According to MS-B86bl, Ca4PBiBrCl in P2/m has an average volume per atom of 31.2 A^3/atom.